Task: estimate the vdW-DF-C09 result for RuMoW<sub>2</sub> (space group No. 225) (remark: without LO-TO splitting).
Answer: highest-frequency Γ mode without LO–TO splitting 223 cm⁻¹

Q: What does HSE06+D3 give for Mg2Al2S3Te2 (space group P-3m1) (at 4.5 GPa) (remark: without LO-TO splitting)?
A: The highest-frequency Γ mode without LO–TO splitting is 606 cm⁻¹.

Task: estimate the PET-OMAD-S (machine-learned potential) result for CdZnSe2 (space group Pmc21) (remark: without LO-TO splitting).
Answer: highest-frequency Γ mode without LO–TO splitting 215 cm⁻¹

Task: estimate the DFT-PBEsol result for Al<sub>2</sub>TiMo (space group No. 123) (remark: doubtful: differences from other cells or methods may come from unequal k-meshes, smearings or other settings; without LO-TO splitting).
Answer: highest-frequency Γ mode without LO–TO splitting 360 cm⁻¹